Calculations on AuAlTeSe in P4/nmm (-1.5% biaxial strain in the (001) plane) with rev-vdW-DF2 yield a density of states N(E) averaged over approximately EF ± 0.2 eV of 0.228 states/eV per atom, an E_strain of 5.226 meV per atom and a ⟨σ∥⟩ (tension positive) of -2.383 GPa.